First-principles data

| Compound | Space group | System | Method | Remark | Substitutional energy [eV] |
|---|---|---|---|---|---|
| Cd5HgO6 | C2/m | Au substituting for Cd (site 2 of 3), 1 in 15 | PBEsol | - | 2.72 |
| monoclinic C₅Nb₆ | - | substitutional Cd impurity at the Nb site (site 2 of 2), substitution level 1/18 | r2SCAN | - | 4.39 |
| Ni₂O₄Si | Fd3̄m | substitutional Ag impurity at the Ni site, substitution level 1/8 | PBEsol | - | 2.29 |
| Al₃Au₂Y₃ | P31m | substitutional Pd impurity at the Au site, substitution level 1/6 | MACE-MPA-0 (machine-learned potential) | doubtful: it relaxed to a cell whose proportions differ from the given one's by over 8% | -0.07 |
| BaCaGe₂Ni₄ | P6̄m2 | substitutional Pt impurity at the Ni site (6-fold site), substitution level 1/16 | PET-OMat-S (machine-learned potential) | - | -0.66 |
| TaSnSSe3 | P3m1 | I substituting for S, 1 in 4 | LDA | doubtful: it includes the strain energy of another functional's geometry | -0.27 |
| CuGaNiSr | R3m | substitutional Li impurity at the Cu site, substitution level 1/8 | HSE06 | - | 0.20 |
| Ag₄MgY₃ | P4/mmm | substitutional Sr impurity at the Y site (site 3 of 3), substitution level 1/12 | r²SCAN+SOC | - | 0.52 |